| Compound | Symmetry | Method | Bulk elastic modulus [GPa] |
|---|---|---|---|
| V5CuCo4 | P4/mmm | DFT (r2SCAN) | 226 |